| compound | symmetry | system | method | remark | result |
|---|---|---|---|---|---|
| Ba2MgO6Se | No. 225 | - | hybrid DFT (HSE06) | - | calculated E_gap 2.9 eV |
| AuCsIRb | No. 216 | - | DFT (r2SCAN) | - | average volume per atom 42 Å^3/atom |
| I6Li2Ti | No. 148 | - | r2SCAN+D3(BJ) | - | hole eff. mass (directional harmonic avg.) 0.600 mₑ |
| ScAgCuZn | F-43m | - | rMS-RPBEl | - | ΔHf -0.2 eV atom⁻¹ |
| Ag2CdGeS2Te2 | No. 5 | - | hybrid DFT (HSE06) | - | average volume per atom 27 Å^3/atom |
| Ga5LaNi | No. 123 | - | GAM | - | N(E) within ~0.2 eV of EF 0.479 states/eV per atom |
| AgAl2LiSe2Te2 | No. 5 | - | DD-RSH-CAM | - | calculated E_gap 2.7 eV |
| AsIn | No. 87 | - | MACE-MPA-0 (machine-learned potential) | - | lowest q = 0 optical phonon frequency ν_opt (minus sign if imaginary) 13.12 cm^-1 |
| HgO8W2Zn3 | No. 1 | under uniaxial strain of +2.4% in the [001] direction | DFT (r2SCAN) | - | cell length a 4.782 Å; unit cell dimension b 6.712 Å; c 7.154 Å; crystal density 7.487 g/cc; avg. NN distance rNN 1.900 Å; minimum first-shell distance around Hg 2.354 Å |
| Ir3TaTi4 | No. 139 | - | BLYP | - | N(E) within ~0.2 eV of EF 0.448 states/eV per atom |
| In5P4Sb | Imm2 | - | DFT (r2SCAN) | - | effective mass of electrons 0.05 mₑ |
| Au2LiNaPb2Te4 | No. 3 | - | PET-MAD-S 1.6 (machine-learned potential) | - | B0 26 GPa |
| Al5As3P2 | No. 119 | under 6 GPa | DFT (r2SCAN) | without LO-TO splitting | highest optical phonon frequency at Γ 481 cm^-1 |
| Hf2MoSiC4 | P3m1 | +2.25% uniaxial strain along [1-100] | DFT (r2SCAN) | - | calculated E_gap 0.0 eV |
| HfMoRhTa | No. 99 | - | vdW-DF3-opt2 | - | average volume per atom 17 Å^3/atom |
| Cd3Cl4HgTl4 | No. 121 | - | DFT (LDA) | - | N(E) within ~0.4 eV of EF 0.100 states/eV per atom |
| Mg4S4TeZn | No. 82 | - | LC-ωPBE | - | calculated E_gap 8.7 eV |
| Au2InSbSn2 | No. 115 | - | SOGGA | - | average volume per atom 24 Å^3/atom |
| C2NZr6 | No. 162 | - | LDA (VWN) | - | N(E) within ~0.2 eV of EF 0.954 states/eV per atom |
| Ag2S3Si | No. 14 | - | DFT (r2SCAN) | - | calculated lowest direct bandgap 2.038 eV |
| AlMg2Ti | No. 123 | - | AM05 | - | average volume per atom 18 Å^3/atom |
| Pt4InGa3Ge4 | P-43m | - | DFT (PBEsol) | - | ΔHf -0.5 eV atom⁻¹ |
| C6Ge5Pb3 | No. 8 | - | DFT (r2SCAN) | - | average volume per atom 17 Å^3/atom |
| CSScY | No. 164 | - | DFT (r2SCAN) | - | average volume per atom 17 Å^3/atom |